DFT results

With r2SCAN+rVV10, we obtain for the etch reaction ScF3(s) + 2 PMe3(g) → ScF3(PMe3)2(g) of ScF3 (bulk) [Pm-3m] a ΔE_rxn per atom removed (overall reaction) of 1.53 eV.
Calculations on C trapped at a vacancy of Co in CoSi [P213] (C next to 2 Co and 4 Si) with PBEsol on rescaled r2SCAN geometries (remark: not checked against measurements) yield a ZPE-uncorrected E_bind(C_i–vacancy) with attraction taken as positive of 0.77 eV and a vacancy trap binding energy for the carbon interstitial (attraction positive, r2SCAN ZPVE included) of 0.79 eV.
With transition-state theory with Eckart tunneling on ωB97M-V//ωB97X-D3(BJ), we obtain for the gas-phase abstraction Cu(iPr-amd) + CH3 → Cu(CH3CH(CH2)NC(CH3)NCH(CH3)CH3) + CH4 (iPr-amd: N,N'-diisopropylacetamidinate) (remark: not checked against measurements; the pair may be trapped as a complex) a log10 of the high-pressure-limit rate constant (cm³ molecule⁻¹ s⁻¹) at 100 °C of -18.7, a log10 of the high-pressure-limit rate constant (cm³ molecule⁻¹ s⁻¹) at 200 °C of -17.9, a log10 of the high-pressure-limit rate constant (cm³ molecule⁻¹ s⁻¹) at 300 °C of -17.3 and a log10 of the high-pressure-limit rate constant (cm³ molecule⁻¹ s⁻¹) at 400 °C of -16.8.
With DD-r2SCAN, we obtain for the Ti_i defect in germanium (Ge) (spin magnetic moments of 2 and 3 μB in charge states +2 and +1, respectively) a configuration-coordinate difference ΔQ between the q = +2 and q = +1 equilibrium geometries of 1.51 amu^½ Å and a peak atomic displacement for the +2/+1 charge-state pair of 0.08 Å.
With r2SCAN, we obtain for a Zn atom (bonded to 4 O at 1.94 to 2.09 Å) in a-InGaZnO (In:Ga:Zn = 1:3:6) (pristine, quenched model 3) (remark: such values missed their lab check; a learned potential made the glass) a nuclear quadrupole coupling constant C_Q of ⁶⁷Zn of 13.3 MHz and an electric field gradient asymmetry parameter of 0.69.
With RPBE on r2SCAN+rVV10 geometries, we obtain for a shorted capacitor of polar (Pca21) HfO2 (001) between CoAl(110) electrodes (8 cation planes thick, CsCl-type CoAl strained to fit the film, abrupt single-domain model, polarization counted from cubic fluorite) (remark: not checked against measurements; the electrode is strained by up to 7.3%) an out-of-plane electric field Ez inside the film (negative if antiparallel to P) of 5.0 MV/cm.
Calculations on an O atom (of a hydroxyl; neighbours Zn at 1.99 Å (which has 4 O), In at 2.20 Å (6 O), In at 2.27 Å (6 O); H at 1.023 Å; 1.02 Å from the defect) at interstitial H (charge -1; as a hydroxyl; nearest metals Zn at 2.0 Å, In at 2.4 Å, In at 2.7 Å, In at 2.7 Å and In at 3.0 Å) in amorphous indium-zinc oxide (1:1 In:Zn) with HSE06 ΔSCF on r2SCAN geometries (remark: a learned potential made the glass; metals trap two of the electrons, and in HSE06 such forms are almost never as stable as charge +1; without the cell's charged background, about 0.2 eV higher per unit of positive charge) yield a XPS chemical shift ΔEb of the O 1s level relative to its mean in the defect-free film of 0.64 eV.
With r2SCAN-D4//ωB97X-D3(BJ), we obtain for the gas-phase dissociation ZrMeCl3 → ZrMeCl2 + Cl (remark: not checked against measurements) a bond dissociation energy at 0 K of 5.16 eV.
With r2SCAN, we obtain for S_Ru at the Σ3 (112)[1-10] STGB in CsCl-type RuAl (replacing the least crowded ruthenium atom, one solute atom for every 0.87 nm²) (remark: not checked against measurements; the host has moments that may be an artifact) an impurity segregation energy with respect to a substitutional lattice site in bulk RuAl (negative if bound) of -0.57 eV.
Calculations on an O atom (bonded to 2 Ga and 1 Zn; 2.90 Å from the defect) at an O vacancy holding one H (charge -1; as H on metal; the missing O was bonded to 2 In and 1 Zn; nearest metals Zn at 1.4 Å, Ga at 1.5 Å, In at 2.4 Å, Zn at 2.9 Å and Zn at 3.5 Å) in a-InGaZnO4 obtained at a quenching rate of 3 K ps⁻¹ with LAK on r2SCAN geometries (remark: such values missed their lab check; a learned potential made the glass; metals trap two of the electrons, and in HSE06 such forms are almost never as stable as charge +1) yield a C_Q(¹⁷O) of 3.64 MHz.
Calculations on gas-phase WH2F3 fragmenting into WHF3 and atomic hydrogen with B2GP-PLYP-D3(BJ)//ωB97X-D3(BJ) (remark: not checked against measurements) yield a bond dissociation energy at 0 K of 2.10 eV.
With r2SCAN, we obtain for Ni on Ga's site in wurtzite GaN [P63mc] (in its lowest form at each charge) (remark: not checked against measurements) a relaxation volume in charge state -1 with the Fermi level at the valence band maximum of 1.1 Å^3, a relaxation volume for q = -1, EF at the CBM of -4.6 Å^3, a biaxial strain coefficient of the formation energy ((001) plane, tensile strain positive) in charge state -1, Fermi energy at the valence-band maximum of -7 meV/%, a strain derivative of the defect formation energy for uniaxial stress along [100] (tensile strain positive), charge state -1, EF at the VBM, minimum over defect orientations of -10 meV/% and a maximum strain derivative of the defect formation energy over orientations, uniaxial tension along [100], charge state -1, Fermi level at the VBM of 13 meV/%.
Calculations on the Vac_Si defect in ditantalum silicide (Ta2Si) [No. 140] with PBEsol (remark: the same calculation in r2SCAN missed its lab check on diffusion in compounds) yield a migration energy Em (∥ c) of 1.39 eV and a Q∥c (formation plus migration), stoichiometric crystal at 300 °C of 3.90 eV.
Calculations on the Ga_Ti defect in rutile titanium dioxide [No. 136] (charge state 0, total spin 1/2, approximate point group C1) with DD-PBE0 on HSE06 geometries yield a net spin magnetization summed over all Ga sites of -0.01 electrons, a net spin magnetization summed over all O sites of 1.07 electrons and a net spin magnetization summed over all Ti sites of -0.06 electrons.
Calculations on N(CH3)3 transfer from adsorbed AlH3(N(CH3)3) to the Co(0001) surface (leaving adsorbed AlH3) with RPBE//rev-vdW-DF2 (remark: it probably has a faster way to split; no saddle, and the path may rise further; the top lies below the separated reactants or products) yield an activation energy along the proposed path, from the adsorbed reactant of 1.02 eV and an apparent activation energy along the proposed path, relative to the reactant in the gas phase of -0.68 eV.
With ωB97M-V//ωB97X-D3(BJ), we obtain for the gas-phase dissociation AlCl(OMe)⁺ → AlCl + OCH3⁺ (rearranged) (remark: not checked against measurements) a dissociation energy (T = 0 K) of 2.54 eV.
With r2SCAN, we obtain for a free-standing 0.8 nm diameter [110] nanowire of W [Im-3m] (14 atoms per repeat, 300 K, current along the wire) (remark: not checked against measurements; magnetic here, unlike the bulk, perhaps spuriously; functionals differ widely on its moments; another spin state competes; the k-mesh may miscount a channel) a ballistic conductance at E − EF = -0.2 eV of 7.46 G₀, a ballistic conductance at E − EF = -0.1 eV of 6.16 G₀, a ballistic conductance at E − EF = +0.1 eV of 5.84 G₀ and a ballistic conductance at E − EF = +0.2 eV of 6.07 G₀.
Calculations on the elementary step cyclo[CH(SiI3)CHCHCHCH]* ⟶ cyclo[CH(SiI2)CHCHCHCH]* + I* on the Si-terminated (111) facet of TiSi2 in the C54 structure with RPBE//rev-vdW-DF2 (remark: the barrier may be too low, as DFT didn't follow the whole path) yield an ETS − E(gas-phase reactant) of 1.15 eV.
Calculations on the (201) face of iridium monosilicide (IrSi) [No. 62] (outer planes as cut: Ir/Si/Si/Ir at depths of 0.0/0.4/0.7/1.1 Å, axes: 5.6 × 3.3 × 6.3 Å) with optB88-vdW//rev-vdW-DF2 (remark: not checked against measurements) yield a surface energy per unit area of 2.38 J m-2.
Calculations on nitrogen-doped HfO2, monoclinic P21/c polymorph, 3.12% anion-site substitution, 1.56% of O sites vacant as compensation (constrained to polar-phase (111) (ε_biaxial = -2%), own most stable orientation, Hf32O61N2 per cell) with LDA (remark: not checked against measurements; the monoclinic phase is strongly distorted) yield an average clamped static dielectric constant of 19.9, a strain-clamped static permittivity along the film normal, long axis at ~55° and twofold axis at ~55° to the normal, normal within its acute angle of 20.4, a mean high-frequency relative permittivity of 5.07, a minimum principal static dielectric constant (clamped, constant strain) of 15.2, a middle principal static relative permittivity at fixed strain of 19.9 and a maximum principal static dielectric constant, strain-clamped of 24.5.
With r2SCAN+rVV10//rev-vdW-DF2, we obtain for the reaction Mo(C6H6)2(g) + 3 (CH3)2NNH2(g) → Mo(s) + 3 CH3NCH2(g) + 9/2 C2H4(g) + 3 HCN(g) (remark: this method missed its lab check, putting depositions too far uphill) a reaction energy from total electronic energies of 5.73 eV, a Gibbs free energy of reaction at 200 °C and 1 bar partial pressure of each gas of -0.55 eV, a Gibbs free energy of reaction at 300 °C and 1 bar partial pressure of each gas of -1.71 eV and a Gibbs free energy of reaction at 400 °C and 1 bar partial pressure of each gas of -2.86 eV.
Calculations on the gas-phase reaction Hf(MeCp)2(CH3)2 + HOSiH2OSiH2OH → Hf(OSiH2OSiH2OH)(MeCp)(CH3)2 + MeCpH (second reactant: a molecular model of a pair of neighbouring silanols; surface modeled: silica; MeCpH: 1-methylcyclopentadiene) with ωB97X-D3(BJ) (remark: the new group bends back onto the metal, which a surface may not allow) yield a r_Hf–O (new bond in product 1) of 2.00 Å, a Mayer bond order of the first product's new hafnium–oxygen bond of 0.87 and a Hirshfeld atomic charge of hafnium in product 1 of 0.64 e.
With optB86b-vdW on r2SCAN geometries, we obtain for Zn impurity in pentatitanium trisilicide (Ti5Si3) [No. 193] (element-rich limits at μi = μi(pure element) or where a vacancy formation energy reaches zero, other compounds neglected) (remark: the same calculation in r2SCAN missed its lab check) an equilibrium activation energy Q for diffusion via Ti vacancies in the Ti-rich limit, measured from its lowest-energy site of 7.04 eV and a Si-rich equilibrium activation enthalpy of diffusion via V_Ti, with its most stable site as the zero of energy of 3.79 eV.
With r2SCAN+rVV10, we obtain for Hf(NMe2)4 adsorbed on 4H-SiC(0001), with one OH on each top Si atom (molecularly adsorbed at 1.02 per nm²) (remark: not checked against measurements; an idealized termination; at best metastable, as a reacted form is lower in r2SCAN+rVV10) an adsorption energy, negative when adsorption is favourable of -0.90 eV.
Calculations on L12 ScPd3 with RPBE + Boltzmann transport with electron-phonon scattering (remark: the same calculation in r2SCAN missed its lab check) yield a resistivity due to electron-phonon scattering at 295 K of 12.5 μΩ-cm and a phonon-limited electron mean free path at 295 K, calculated as ρλ divided by the phonon-limited resistivity of 9.91 nm.
Calculations on an N atom (bonded to 2 C and Si, and to Si of the surface) of intact adsorbed SiMe3(NMe2) on (101)-oriented α-cristobalite SiO2 with 4.9 × 10¹⁴ surface F atoms/cm² (at a coverage of 0.61/nm²) with HSE06 ΔSCF on r2SCAN+rVV10 geometries (remark: its lab check passed, but had no case like this) yield a N 1s core ionization energy (relative to the vacuum level of the surface with no adsorbate, calibrated using one experimental peak) of 405.90 eV.
Calculations on a free-standing (101) film of 8 cation layers cut from polar orthorhombic (Pca21) HfO2 (polar axis c, with 3 × (O replaced by NH) on each face per 36 Å² cell) with LDA on r2SCAN+rVV10 geometries (remark: not checked against measurements) yield a parent-crystal ΔE vs. bulk monoclinic (P21/c) of 48.6 meV per cation.
Calculations on the reaction NiCp(NO)* → Ni(cyclo[CCHCHCHCH])(NO)* + H* on Ni(111) with harmonic transition-state theory on optB88-vdW//rev-vdW-DF2 (remark: the same calculation in rev-vdW-DF2 missed its lab check on barriers) yield a log10 of the forward rate constant in s⁻¹ at 200 °C of 5.0, a log10 of the forward rate constant in s⁻¹ at 300 °C of 6.4, a log10 of the forward rate constant in s⁻¹ at 400 °C of 7.4 and a log₁₀ of the surface reaction probability per collision from the gas phase at 300 °C of 0.0.
Calculations on polarite (PdBi) (r2SCAN-relaxed structure, b < a < c) with r2SCAN yield a ρλ along the a axis at constant λ of 14.5 ×10⁻¹⁶ Ω m², a ρλ along the b axis at constant λ of 14.3 ×10⁻¹⁶ Ω m², a ρ₀λ product along c (constant mean free path approximation) of 15.6 ×10⁻¹⁶ Ω m² and a resistivity × mean free path (constant MFP, based on direction-averaged conductivity) of 14.8 ×10⁻¹⁶ Ω m².
With TASK on r2SCAN geometries, we obtain for hafnium-doped SnO2 (space group P42/mnm) with 6.25% of the tin substituted (1.7×10²¹ dopant atoms/cm³) (non-SOC calculation, ordered array of neutral impurities, host at its undoped r2SCAN lattice constants) (remark: not checked against measurements) a ΔEV on doping (host-core aligned) of -0.001 eV, a Bloch character retained by the valence band edge of 100 %, a Hf-projected weight of the valence-band edge of 0.0 %, a host-core-aligned shift of the conduction band minimum (CBM) with doping of 0.242 eV, a spectral weight retained by the conduction band edge of 94 % and a Hf contribution to the conduction band minimum of 1.2 %.
Calculations on the gas-phase reaction MoOBr3 → MoBr3 + O with a collision-limit estimate on r2SCAN-D4//PBE0-D3(BJ) with Lindemann falloff (remark: not checked against measurements) yield a log10 of the upper limit to the rate constant in s⁻¹ at 300 °C in 100 Pa of N2 of -39.5.
Calculations on the reaction Rh(CH3NC(CH2)NCH3)(CO)2* → Rh(CO)2* + CH3NC(CH2)NCH3* on Si-terminated MnP-type RhSi(011) (axes b < a < c) with rev-vdW-DF2 yield a dTS(Rh-N), breaking bond of 2.92 Å, a transition-state imaginary-mode wavenumber with immobile slab atoms, sign dropped of 57 cm⁻¹, a net Bader charge of the adsorbate at the transition state of -1.73 e and an E_ZPE(TS) − E_ZPE(IS) of -0.03 eV.